Computed values

Calculations on Mg6MnS8 (Fm-3m) with DFT (r2SCAN) yield a calculated Kane parameter E_p for the transition across the lowest direct bandgap of 0.07 eV. Calculations on monoclinic Li₂MgTiO₄ (Pc, monoclinic) with DFT (r2SCAN) yield a magnetic moment of 0.00 μB/atom. With DFT (r2SCAN), we obtain for tetragonal Mn₄N₃ (I4/mmm, tetragonal) a mass density of 6.14 g/cm3, an energy relative to competing phases of 27 meV/atom, a cohesion energy of 4.46 eV/atom and a D(E_F) of 0.34 per eV per atom. With DFT (r2SCAN), we obtain for orthorhombic YScSe₃ (Pnma, orthorhombic) a volume per atom of 24.3 Å³ per atom. With DFT (r2SCAN), we obtain for cubic VMnFeSi (F4̄3m, cubic) a mass density of 7.25 g/cm3, an energy relative to competing phases of -29 meV/atom and a cohesion energy of 4.72 eV/atom. With hybrid DFT (HSE06), we obtain for rhombohedral Sn₂TeI₂ (R3̄m, rhombohedral) a calculated energy gap of 1.24 eV. Calculations on the (112̄6) face of rhombohedral Ag₃Mg₂In₃S₈ (R3̄m, rhombohedral) with DFT (r2SCAN) (remark: perhaps lowered by a distortion) yield a γ_surf of 0.48 J/m^2. With DFT (r2SCAN), we obtain for BaB4O7 (Pmn21) a calculated energy gap of 7.54 eV. With Boltzmann equation in r2SCAN, with Be's mass set to 65.4, we obtain for cubic Zn₃BeS₄ (P4̄3m, cubic) (temperature: 300, mass of: Be, mass: 65.4) a wave-like tunneling fraction of the lattice thermal conductivity at 300 K from the Boltzmann transport equation in r2SCAN with the mass of one element altered of 1.00 %, a four-phonon scattering fraction for heat-carrying modes at 300 K from the Boltzmann transport equation with r2SCAN and an altered atomic mass for one element of 11.1 %, a Λ_50 at 300 K (phonon BTE, r2SCAN, mass of one element changed) of 232.5 nm, a r2SCAN phonon thermal conductivity in the a direction at 300 K from Boltzmann transport theory with one element's mass artificially altered of 25.07 W/(m K), a b-axis lattice thermal conductivity at 300 K (BTE, r2SCAN) with the atomic mass of one element changed of 25.07 W/(m K) and a κ_L along c at 300 K (r2SCAN BTE, mass of one atomic species changed) of 25.07 W/(m K). Calculations on Cu5CdSn2Te4Se4 (P-42m) with isotropic Eliashberg theory in r2SCAN yield a r2SCAN superconducting transition temperature from isotropic Eliashberg theory of 0.0 K. Calculations on the (101̄1) face of 3R-calcium disilicide (R3̄m, rhombohedral) with r2SCAN+rVV10 yield a γ_surf of 1.16 J/m^2. With Boltzmann transport at a constant relaxation time (r2SCAN's bands fitted to HSE06's, with spin-orbit coupling), we obtain for tetragonal AuInSiTe₄ (I4̄, tetragonal) (temperature: 900, bands: hse06, doping: 19) a thermopower at 900 K for 10¹⁹ cm⁻³ hole doping within the constant scattering time approximation of 436 μV/K, a conductivity effective mass m*_c for 10¹⁹ cm⁻³ p-type doping at 900 K of 0.62 m₀, a Fermi surface complexity factor at a hole concentration of 10¹⁹ cm⁻³ and 900 K of 2.0, a p-type power factor maximised over carrier concentration at 900 K for a 10 fs scattering time of 38.0 μW/(cm K²), a peak thermoelectric power factor (PF) for holes along the most favourable axis at 900 K with a constant relaxation time of 10 fs of 39.5 μW/(cm K²) and a best-to-worst-axis S²σ ratio at 900 K, at the hole concentration that maximizes the best-axis S²σ of 1.1. Calculations on the (211) face of tetragonal Cu₄Si₅S₈ (I4̄m2, tetragonal) with DFT (r2SCAN) (remark: may be polar) yield a γ_surf of 0.56 J/m^2. With DFT (r2SCAN), we obtain for the (001) face of tetragonal tungsten disilicide a work function Φ of 4.60 eV. Experiment gives WSi2 (I4/mmm) a work function of 4.7 eV (approximate mid-value of reported values). Calculations on tetragonal Li₂ZnGeSe₄ (I4̄, tetragonal) with DFT (PBEsol) yield a mass density of 4.23 g/cm3 and an energy relative to competing phases of -15 meV/atom. As measured, Li2ZnGeSe4 (monoclinic, Pc) has a density of 4.193 g/cm³ (calculated from X-ray cell). Calculations on trigonal LiAl₃GeSb₂ (P3m1, trigonal) (carriers: holes) with PBEsol, with HSE06's band energies yield a percentage of hole resistivity due to acoustic phonon scattering (rounded to the nearest 5%) of 15 % and a hole DOS effective mass from the HSE06 band structure of 0.38 m₀. Calculations on orthorhombic CrVON (Pmm2, orthorhombic) with DFT (r2SCAN) yield a mass density of 5.94 g/cm3, an energy relative to competing phases of 201 meV/atom and a cohesion energy of 5.44 eV/atom. Calculations on hexagonal KGeSb (P6₃mc, hexagonal) with hybrid DFT (HSE06) yield a calculated energy gap of 0.81 eV. With DFT (r2SCAN), we obtain for monoclinic Y₄ZrRuRhN (Cc, monoclinic) an electrical resistivity of a square nanowire 8 nm wide at 300 K (r2SCAN, with any SOC correction) of 160.2 micro-ohm cm, an electron transport relaxation time τ_tr at 300 K (Drude model, r2SCAN, incl. any SOC correction) of 8.3 fs, a phonon contribution to the resistivity at 77 K from Ziman's formula with the r2SCAN functional and any spin-orbit coupling (SOC) correction of 30.63 micro-ohm cm, a r2SCAN plasma energy including any spin-orbit correction of 1.85 eV, a (1/ρ)(dρ/dT) of the phonon-limited resistivity at 300 K in r2SCAN with any SOC correction of 0.357 % per K and a ρ_max/ρ_min over directions (r2SCAN, SOC-corrected where applicable) of 2.37. With DFT (r2SCAN), we obtain for the (201) face of monoclinic Sr₂Al (C2/m, monoclinic) a γ_surf of 0.43 J/m^2. Calculations on rhombohedral AuGeTe₃ (R3m, rhombohedral) with r2SCAN+D4 yield a volume per atom of 25.9 Å³ per atom. Calculations on antiperovskite Mg₃PN with DFT (r2SCAN) yield a calculated E_g (direct) of 2.19 eV. With DFT (r2SCAN), we obtain for rhombohedral LiCaTiTaO₆ (R3, rhombohedral) a magnetic moment of 0.00 μB/atom. With r2SCAN, of the electrons alone, at long wavelengths, we obtain for cubic SiO₂ (silica) (I4̄3m, cubic) a linear birefringence of 0.000 and a refractive index n of 1.372. Measurements on SiO2 (quartz (amethyst), P3121) find a size of the birefringence of 0.009 (single crystal). Measurements on SiO2 (quartz, P3121) find a refractive index of 1.553 (at 589.3 nm, 293 K). With DFT (r2SCAN), we obtain for Gd2Si2O7 (P21/c) a mean free path above which phonons carry half of the heat at 300 K (Boltzmann transport, r²SCAN) of 21.7 nm and a 4-phonon to total scattering rate ratio for heat-carrying modes (phonon BTE, r2SCAN, 300 K) of 6.7 %. Calculations on trigonal ZrNbS₄ (P3̄m1, trigonal) with r2SCAN+rVV10, for the best-conducting or the mean polarisation (remark: above a zero of ε1 at 0.96 eV that is too damped to count) yield a first plasmon energy E_p (best-conducting or mean polarisation) of 8.59 eV. With r2SCAN+rVV10, we obtain for orthorhombic NdHf₃S₆ (Cmcm, orthorhombic) a ΔE_f of -1.91 eV/atom. Calculations on Be2(BO3)F (R32) with hybrid DFT (HSE06) yield a calculated E_g (direct) of 8.27 eV. Calculations on the (102) surface of Ni14GaAs (P4/mmm) with DFT (r2SCAN) yield a γ_surf of 1.99 J/m^2. With DFT (r2SCAN), we obtain for YSiAsO6 (P312) an electronic part of the relative permittivity at the r²SCAN level of 3.51. With r2SCAN+rVV10, we obtain for monoclinic Ag₄Pd₄Au₂Po₄Te₇ (C2/m, monoclinic) a magnetic moment of 0.00 μB/atom. Calculations on monoclinic Ta₃SeS₈ (P2₁/m, monoclinic) with vdW-DF-cx yield a ΔE_f of -0.87 eV/atom.